{"compound": "Sb2SeTe2", "system": "ultrathin sheet", "method": "PET-OMat-S (machine-learned potential)", "remark": "without LO-TO splitting", "highest zone-center phonon [cm-1]": 176}